First-principles data

We ran rev-vdW-DF2 on Ru(C2H5)Cp adsorbed on Ru(10-15) and found that its net Bader charge on the adsorbate is -0.33 e, its work function change on adsorption (one adsorbate per 1.35 nm²) is -0.70 eV and its highest harmonic wavenumber of the adsorbate is 3108 cm-1.
When NH₂ on acac-precovered Ir(111) (3.1 acac/nm²) (1.61 nm² cell, acac: acetylacetonate) is calculated with rev-vdW-DF2 (remark: the layer rearranges into a lower form than its reference; the layer has a lower arrangement that the search missed; the search may have missed a lower arrangement of the layer), the net Bader charge on the adsorbate is -0.24 e, the work function change on adsorption is -0.25 eV and the highest harmonic wavenumber of the adsorbate is 3414 cm-1.
We ran r²SCAN+rVV10 on trimethylsiloxy-functionalized α-cristobalite SiO₂(101) (2.4 OSiMe3 and 2.4 OH per nm²) with adsorbed TaCl₅ (not dissociated, surface concentration 0.61E14 cm-2) (remark: distant slab atoms move, so it may depend on the cell's size; one of several forms of this termination) and found that its net Bader charge on the adsorbate is -0.05 e and its vacuum level shift on adsorption is 0.40 eV.
When MoCp2 adsorbed on Mo(110) is calculated with rev-vdW-DF2, the net Bader charge on the adsorbate is -1.13 e, the work function change on adsorption (one adsorbate per 1.75 nm²) is -0.83 eV and the highest harmonic wavenumber of the adsorbate is 3145 cm-1.
When β-phase Si₃N₄(0001) with 6.0 NH₂ and 6.0 NH per square nanometre and B₂H₆ adsorbed on it (not dissociated, surface concentration 0.67E14 cm-2) is calculated with r²SCAN+rVV10, the net Bader charge on the adsorbate is -0.02 e and the vacuum level shift on adsorption is 0.12 eV.
We ran r²SCAN+rVV10 on atomic N adsorbed on hydroxylated monoclinic HfO2(-111), with 2.3 terminal OH, 2.3 bridging OH and 2.3 H2O per nm² (adsorbate surface density 0.76 × 10¹⁸ m⁻²) (remark: at best metastable, as a reacted form is lower in r2SCAN+rVV10; a bond of the surface opens) and found that its net Bader charge on the adsorbate is -0.58 e, its vacuum level shift on adsorption is 0.17 eV and its magnitude of the adsorbate's Hirshfeld spin moment is 0.53 μB.
We ran rev-vdW-DF2 on SiH₂N(CH₃)₂ on CsCl-type RuSi(110) terminated by both Ru and Si and found that its net Bader charge on the adsorbate is -0.03 e, its work function change on adsorption (one adsorbate per 0.97 nm²) is -1.09 eV and its highest harmonic wavenumber of the adsorbate is 3036 cm-1.
We ran r²SCAN+rVV10 on TiBr₄ adsorption on OH- and H-covered Si(100)-2×1, one OH and one H per dimer, all OH on the same side of the row (not dissociated, surface concentration 0.85E14 cm-2) and found that its net Bader charge on the adsorbate is -0.05 e and its vacuum level shift on adsorption is 0.72 eV.
We ran rev-vdW-DF2 on BHCl(ads) on Rh(111) and found that its net Bader charge on the adsorbate is 0.00 e, its work function change on adsorption (one adsorbate per 1.01 nm²) is -0.02 eV and its highest harmonic wavenumber of the adsorbate is 2476 cm-1.
We ran r²SCAN+rVV10 on SF6 adsorbed on bare Cu(111) (coverage 1.14 per nm², intact) (remark: at best metastable, as a reacted form is lower in r2SCAN+rVV10) and found that its net Bader charge on the adsorbate is -0.06 e and its work function change on adsorption is -0.17 eV.